Simulation summary

| compound | space group | system | method | remark | result |
|---|---|---|---|---|---|
| Al-substituted Si₃Ge (P-4m2, 2.08% of Ge atoms replaced, dopant density 2.5×10²⁰ cm⁻³) | - | ordered alloy, neutral dopants in a periodic supercell, undoped r2SCAN lattice parameters, without SOC | r²SCAN | not checked against measurements | hole–dopant coupling strength (RMS matrix element × cell volume, Δk = 0.40 Å⁻¹, 0.08 eV from the VBM) 200 eV Å³ |
| amorphous In-Ga-Zn oxide (In:Ga:Zn = 3:1:2) | - | In atom (neighbours O at 2.07, 2.14, 2.28 and 2.29 Å; nearest metal In at 2.98 Å; 1.96 Å from the defect) with the most spin in its sphere at an O vacancy (charge +1; the missing O was bonded to 3 In and 1 Ga; nearest metals In at 2.0 Å, In at 2.2 Å, In at 2.3 Å, Ga at 2.9 Å and Zn at 3.2 Å) | HSE06 on r2SCAN geometries | a learned potential made the glass; this form is never the stable one in HSE06 | s-orbital spin population in the atom's PAW sphere 0.097 electrons; p spin population ρ_p inside the atom's PAW sphere 0.063 electrons; n_d↑ − n_d↓ in the atom's PAW sphere 0.006 electrons |
| a-Al₂O₃ (7.2 OH/nm²) | - | reaction O-H* + Ru(tmm)(CO)3 → O-Ru(CO)3(tmm·H)* (Ru(tmm)(CO)3 = tricarbonyl(trimethylenemethane)ruthenium) at a full inhibitor layer of acetylacetone (enol) (bound by Hacac + OH* → C5H7O2* + H2O; 3.6 per nm²), 1.11 nm² slab cell, gas phase at 10 Pa | transition-state theory on r2SCAN+rVV10 | not checked against measurements; a higher saddle may lie on the way; a surface atom is drawn up, over an unknown barrier; an unconfirmed saddle; one patch of a glass that a learned potential made; the product can fall back, so it assumes a further step that takes 1 s; the slab has a lower form; with estimated vibrations | log10 of the site-normalised net rate (s⁻¹) at 150 °C, parallel reactions not considered -34.7; log10 of the site-normalised net rate (s⁻¹) at 250 °C, parallel reactions not considered -30.8; log10 of the site-normalised net rate (s⁻¹) at 350 °C, parallel reactions not considered -28.1 |
| bixbyite In2O3 | Ia-3 | Mn on In's site, charge 0, spin 2, on the In site with 6 O at a mean 2.19 Å, about C2 symmetry, nucleus: In with 6 O at 2.14 to 2.20 Å, 3.39 Å from the atom with the most spin, mean of 2 alike | r2SCAN on HSE06 geometries | the isotropic part lacks core polarization | A_iso(¹¹⁵In) 13.3 MHz; anisotropic ¹¹⁵In hyperfine interaction constant b (A∥ = a + 2b) 0.49 MHz |
| β-Si₃N₄(0001) with 6.0 NH₂/nm² and 6.0 NH/nm² | - | band of the antisymmetric N-H stretch of weakly hydrogen-bonded NH2 bonded to Si (5 modes per cell) at the reacting site after the step N-H* + MoCl5 → N-MoCl4* + HCl, lateral cell size 1.5 nm² | r2SCAN+rVV10 | such values missed their lab check in r2SCAN+rVV10; the product may have lower forms | mean harmonic wavenumber weighted by IR intensity 3601 1/cm; harmonic frequency of the deuterated isotopologue (D replacing H) 2651 1/cm |
| monoclinic Hf₀.₅Zr₀.₅O₂ (P21/c) with uncompensated O vacancies on 1.56% of O sites | - | on a (111) polar-phase template at -2% epitaxial strain, in its own energetically favored orientation, one Hf₁₆Zr₁₆O₆₃ quasirandom configuration | GGA-PBEsol | not checked against measurements; the monoclinic phase is strongly distorted | mean static k value at fixed strain 21.6; ε_zz(0) at fixed strain, z along the film normal, long axis ≈55° and twofold axis ≈55° from z, z within its acute angle 20.6; mean electronic dielectric constant 5.31; smallest principal static relative permittivity, strain-clamped 16.4; intermediate principal static dielectric constant at constant strain 21.0; greatest principal value of the static relative permittivity tensor at zero strain change 27.3 |
| Ru2Al3 | I4/mmm | interstitial Al | GGA-PBEsol | not checked against measurements; uses lower magnetic states in which it wasn't relaxed | defect formation energy (effective), E_f^eff, for the on-stoichiometry crystal at 300 °C 5.14 eV |
| monoclinic HfO₂ | - | substitutional aluminum impurity at the hafnium site neighboring hydrogen in an interstitial position (Al_Hf–Hᵢ), net magnetization 1 μB (q = -1), 0 μB (q = -2), metastable geometry for q = -2 | HSE | one charge is never the lowest (negative U); a lower electronic state was found; one charge would lose its carrier to a band; depends on the cell's size; such energies were too low in their lab check | Franck-Condon photoionization energy for electron release from charge -2 0.76 eV |
| amorphous-phase Ga₂O₃ | - | Ga atom (bonded to 5 O at 1.83 to 2.13 Å), sample 1, generated by quenching, no defect introduced | r2SCAN with semicore states | such values missed their lab check; a learned potential made the glass | C_Q (e²qQ/h) of ⁷¹Ga -19.0 MHz |
| amorphous Ga-Zn oxide (Ga:Zn = 1:2) | - | O atom (bonded to 2 Ga and 1 Zn; 3.39 Å from the defect) at an O vacancy (charge 0; the missing O was bonded to 4 Zn; nearest metals Zn at 1.5 Å, Zn at 1.5 Å, Zn at 1.8 Å, Ga at 2.9 Å and Zn at 3.0 Å) | LAK on r2SCAN geometries | such values missed their lab check; a learned potential made the glass | ¹⁷O C_Q 4.96 MHz |
| gaseous RuO3 | - | 10 Pa in N₂ diluent (100 Pa) | unimolecular rate theory on ωB97M-V//PBE0-D3(BJ) | this method missed its lab check on main-group rates; the fastest channel needs a change of spin, so may be far slower; unsure, as CCSD(T) disagrees | decadic logarithm of the maximum total rate coefficient for single-step unimolecular decomposition in s⁻¹ at 100 °C -39.1; decadic logarithm of the maximum total rate coefficient for single-step unimolecular decomposition in s⁻¹ at 200 °C -28.2; decadic logarithm of the maximum total rate coefficient for single-step unimolecular decomposition in s⁻¹ at 300 °C -21.2; decadic logarithm of the maximum total rate coefficient for single-step unimolecular decomposition in s⁻¹ at 400 °C -16.3 |
| Ir(211) with adsorbed CH₂CHCH₂ | - | - | r2SCAN+rVV10//rev-vdW-DF2 | the same calculation in rev-vdW-DF2 missed its lab check | formation energy (reference species: CH₄(g), H₂(g)) 0.83 eV |
| a-InGaZnO (In:Ga:Zn = 4:1:1) | - | Ga atom (bonded to 4 O; to 5 O without the defect; 2.35 Å from the defect) at an O vacancy holding two H (charge 0; as two H on metals; the missing O was bonded to 3 In and 1 Ga; nearest metals In at 2.2 Å, In at 2.2 Å, In at 2.2 Å, Ga at 2.3 Å and In at 3.1 Å) | r²SCAN | not checked against measurements; a learned potential made the glass; with the core hole its sign may differ | Ga 1s binding energy shift in the initial-state approximation, relative to the Ga mean in the pristine film 0.16 eV; defect-induced initial-state shift in the Ga 1s binding energy of the same atom 0.25 eV |
| Ne + Ru system (two neutral atoms in free space) | - | b = 0 trajectory on the lowest electronic state found, as a function of relative translational energy | scalar-relativistic CCSD(T) | not checked against measurements | minimum interatomic separation R_min in a collision at 1 eV 2.064 angstrom; minimum interatomic separation R_min in a collision at 3 eV 1.767 angstrom; minimum interatomic separation R_min in a collision at 10 eV 1.450 angstrom; minimum interatomic separation R_min in a collision at 30 eV 1.192 angstrom; minimum interatomic separation R_min in a collision at 100 eV 0.915 angstrom; minimum interatomic separation R_min in a collision at 300 eV 0.682 angstrom |
| the gas-phase addition RuO4 + HCHO → RuO2(HCOO)(OH) | - | - | ωB97X-D3(BJ) | - | Hirshfeld charge of Ru in the first reactant 1.07 e; length of the reacting H–C bond in the second reactant 1.12 angstrom; H-C Mayer BO (reacting bond, reactant 2) 0.94 |
| TaSi₂ | P6₂22 | substitutional zinc impurity at the tantalum site (Zn_Ta) | optB86b-vdW on r2SCAN geometries | not checked against measurements | Zn impurity formation energy, referenced to bulk Zn and bulk Ta 3.54 eV |
| pristine C54 TiSi₂(001) | - | Si atom (bonded to 3 H, and to Ti of the surface) of intact adsorbed SiH4, areal coverage of 0.64 per square nanometer | r2SCAN+rVV10 | the thin slab distorts; the surface is metastable, as it has a lower form | minimum Si–H bond length 1.50 angstrom; longest Si-H bond distance 1.69 angstrom; adsorbate–substrate bond distance d(Si–Ti) 2.65 angstrom; z coordinate relative to the highest non-hydrogen atom of the slab without adsorbate 2.0 angstrom |
| tetragonal (P42/nmc) HfO2 with In on 6.25% of the cation sites and compensating vacancies on 1.56% of the O sites | - | clamped to the polar phase's (001) plane at 0% biaxial strain, in its own lowest orientation, one quasi-random Hf30In2O63 cell | r²SCAN | not checked against measurements; the tetragonal cell is distorted, and is tetragonal only on average | shortest pseudocubic lattice parameter 5.040 angstrom; pseudocubic lattice parameter b_pc, with a_pc ≤ b_pc ≤ c_pc 5.093 angstrom; longest pseudocubic lattice constant 5.248 angstrom |
| 4H-SiC | - | substitutional boron impurity at the carbon site neighboring a substitutional boron impurity at the carbon site (B_C–B_C), ground-state configuration in each charge state | r²SCAN | not checked against measurements | lowest diagonal component of the elastic dipole tensor in its principal axes, for charge state -1 and a Fermi level at the valence band edge (positive if it swells the crystal) 4.1 eV; middle of the three eigenvalues of the elastic dipole P, charge state q = -1, Fermi level pinned at the VBM, P > 0 for expansion 16.6 eV; largest elastic dipole eigenvalue at charge -1, Fermi energy at the valence-band maximum (positive if the lattice expands) 20.6 eV |
| amorphous SiO₂ capped with amorphous HfO₂ | - | regular Hf atom (as a self-trapping site) (charge -2; 2.0 Å into the amorphous HfO2 from the interface; nearest its centre are Hf at 0.0 Å, O at 2.0 Å and O at 2.1 Å) in a stack | PBEsol on HSE06 geometries | atoms' shifts narrowly missed their lab check; one small model of the interface; includes a wider rearrangement of the stack | change in initial-state O 1s binding energy caused by the defect at one atom 3.4 Å from its centre -0.32 eV; change in initial-state Hf 4f binding energy caused by the defect at one atom 3.5 Å from its centre -0.62 eV; change in initial-state O 1s binding energy caused by the defect at one atom 3.5 Å from its centre -0.25 eV; change in initial-state O 1s binding energy caused by the defect at one atom 3.6 Å from its centre -0.36 eV; change in initial-state O 1s binding energy caused by the defect at one atom 3.8 Å from its centre -0.60 eV |
| the reaction CH2OH* → CHOH* + H* on Pt(111) | - | - | rev-vdW-DF2 | not checked against measurements | ΔE_rxn (species adsorbed separately) -0.26 eV |
| CF adsorbed on α-quartz SiO2(0001) with 9.7 geminal silanols per nm² | - | coverage 0.70 per nm², intact | HSE06-D3//r2SCAN+rVV10 | the same calculation in r2SCAN+rVV10 missed its lab check; at best metastable, as a reacted form is lower in r2SCAN+rVV10 | E_ad (negative values indicate attraction to the surface) -0.36 eV |
| vitreous ZrO₂ | - | one Ar atom, most stable location in one simulation box, center-to-nearest-atom distance in undisturbed glass: 1.65 Å, shortest contact: Ar···O 2.69 Å | r2SCAN on r2SCAN+rVV10 geometries | not checked against measurements; a learned potential made the glass; bonds of the glass change | dissolution energy (referenced to the free gas, negative if favorable) 2.19 eV |
| splitting of surface-bound CHNH₂ into surface-bound NH₂ and CH on the Si-terminated (210) face of HfSi (b shortest, a longest) | - | - | harmonic transition-state theory on rev-vdW-DF2 | this method missed its lab check on barriers | log10 of the forward rate coefficient in s⁻¹ at 200 °C 4.6; log10 of the forward rate coefficient in s⁻¹ at 300 °C 6.2; log10 of the forward rate coefficient in s⁻¹ at 400 °C 7.4; log₁₀(k_−1/s⁻¹), reverse step, per site with θ = 1 for each reacting adsorbate, T = 300 °C 2.6 |